Compound, Symmetry, System, Theory, Remark, E_f [eV]
MgZn5Se6, "Pmm2, no. 25", "neutral point defect V(Zn) (site 1 of 3), 24-atom simulation cell, with respect to the elemental phases", PET-OMat-S (machine-learned potential), -, 3.37
GeSiN2O, "Cc, no. 9", "neutral point defect N(i), 30-atom simulation cell, with respect to the elemental phases", DFT (LDA), -, 3.33
K3Ta2NbO9, P4/mmm, "neutral Nb-on-Ta antisite, 30-atom cell, from the pure elements", DFT (r2SCAN), -, 0.76
GeSi7, C2/m, "neutral Si vacancy (site 2 of 5), 32-atom cell, Si-rich", DFT-PBEsol, doubtful: it includes the strain energy of another functional's geometry, 3.59
Rh2Ni3Al10, "P4/mmm, no. 123", "neutral point defect Ni(Rh), 30-atom simulation cell, with respect to the elemental phases", DFT-PBEsol, -, 0.90
CSi2, P3m1, "neutral C vacancy (site 2 of 2), 24-atom cell, Si-rich", DFT (r2SCAN), doubtful: it includes the strain energy of another functional's geometry, 3.87
Mo4SeS3Te4, -, "neutral point defect V(Mo) (next to 2 S, 1 Se and 3 Te) in a sheet, 36-atom simulation cell, with respect to the elemental phases", DFT (LDA), doubtful: it includes the strain energy of another functional's geometry, 4.84
Bi3SbTe6, -, "neutral point defect Sb(Bi) (site 2 of 3) in a sheet, 20-atom simulation cell, with respect to the elemental phases", DFT-PBE, -, 0.27
GaSb, "P3m1, no. 156", "neutral point defect V(Ga), in the antimony-rich limit, using a cell of 36 atoms", DFT (r2SCAN), doubtful, 1.82
ordered Ge0.875Si0.125, "P3m1, no. 156", "neutral point defect V(Ge) (site 1 of 7), in the silicon-rich limit, using a cell of 32 atoms", TPSS, doubtful: it includes the strain energy of another functional's geometry, 2.29
NaHS, "P21/m, no. 11", "neutral point defect H(i), 36-atom simulation cell, with respect to the elemental phases", WC, doubtful: it includes the strain energy of another functional's geometry, 1.70
Si7C3, "Cm, no. 8", "neutral point defect V(C) (site 3 of 3), in the silicon-rich limit, using a cell of 30 atoms", LAK, doubtful: it includes the strain energy of another functional's geometry, -0.37